Formula  System  Theory  Remark  Rigid-host harmonic ω_max of the guest [1/cm]  2nd largest harmonic wavenumber of the guest species with the host immobilized [1/cm]  Rigid-host harmonic frequency ω of guest mode 3 (in descending order of frequency) [1/cm]
SiO₂ glass  one Xe atom, static, min.-energy site, 1 cell, d(center–nearest atom) = 3.63 Å in pristine glass, min. contact d(Xe···O) = 3.64 Å  r²SCAN+rVV10  a learned potential made the glass  30  20  20